Calculated properties

Calculations on Ba2LuAsO6 [#225] with DFT-LDA yield a calculated smallest direct gap of 3.229 eV.
Calculations on HgCd5S4Te2 [R3] with HISS yield a volume of 28.1 Å³ per atom.
Calculations on AuGeAs2 [#12] ((100)-plane biaxial strain: +1%) with DFT (PBEsol) yield a volume of 19.9 Å³ per atom.
Calculations on IrRh2P3I5Cl [#8] with r²SCAN+rVV10 (remark: doubtful: it includes the strain energy of another functional's geometry) yield a formation energy of -0.55 eV per atom.
With r2SCAN meta-GGA, we obtain for TlPF6 [R-3m] (remark: without LO-TO splitting) a highest zone-center phonon frequency of 797 cm⁻¹.
Calculations on MgTl2S4 [#166] with HSE06+D3(BJ) yield a calculated smallest direct gap of 1.379 eV and a hole mass (harmonic mean over directions) of 2.057 m_e.
Calculations on defect chalcopyrite zinc aluminum telluride with N12 yield a calculated band gap of 1.77 eV.
Calculations on In4N3P [#8] with r2SCAN meta-GGA yield a formation energy of -0.04 eV per atom.
With PET-OMAD-S (machine-learned potential), we obtain for Ca2AgAlTe4 [I-42m] (remark: without LO-TO splitting) a highest zone-center phonon frequency of 293 cm⁻¹.
Calculations on Ti2CdN [#63] (in the unit cell of Zr2CdN) with PET-OMat-S (machine-learned potential) (remark: without LO-TO splitting) yield a highest zone-center phonon frequency of 474 cm⁻¹.
With DFT (PBEsol), we obtain for W2AuPd3 [#25] a lowest optical phonon at the zone centre (negative if imaginary) of 71.80 cm⁻¹.
Calculations on LaBiO2S [#11] with DFT-LDA (remark: doubtful) yield a hole mass (harmonic mean over directions) of 1.143 m_e.
With PET-MAD-S 1.6 (machine-learned potential), we obtain for SrCa2PbTe2Se2 [#10] a formation energy of -1.71 eV per atom.
With PET-OMat-S (machine-learned potential), we obtain for Ta2PdSi2 [#71] (in the unit cell of Zr2PdSi2) a lowest optical phonon at the zone centre (negative if imaginary) of 19.74 cm⁻¹.
Calculations on CuAgZnSiSTe3 [P1] (+1.6% biaxial strain in the (001) plane, other dimensions held) with MACE-MPA-0 (machine-learned potential) (remark: without LO-TO splitting) yield a highest zone-center phonon frequency of 370 cm⁻¹.
Calculations on ScW2B4 [Immm] with PET-OMAD-S (machine-learned potential) (remark: without LO-TO splitting) yield a highest zone-center phonon frequency of 731 cm⁻¹.